Simulation summary

optB88-vdW gives Mo4Se3 [No. 166] (remark: doubtful: it includes the strain energy of another functional's geometry) a formation energy per atom of 0.10 eV/atom.
PBE+D3(BJ) predicts that Bi2OSBr2 [P-4m2] has a formation energy per atom of -0.83 eV/atom.